Ti3Cu2O in P4132, #213, Va_{Ti}^× defect, 24-atom cell by PBEsol => density of states within about 0.4 eV of the Fermi level 0.905 states/eV per atom